Computed values

[HISS] Si dangling bond (backed by two N and one O) with Al in place of the Si near the interface of SiO2 on Si3N4, in the amorphous Si3N4, 0.7 Å away from interface 2 (remark: one site in one model; one charge is only metastable; the glass itself may hold the carrier; the same calculation in HSE06 missed its lab check): defect level (-1/-2) above EV of a-Si3N4 = 5.30 eV